According to AM05, Sr3Zn (space group P4/mmm) has a density of states N(E) averaged over approximately EF ± 0.4 eV of 1.024 states/eV per atom.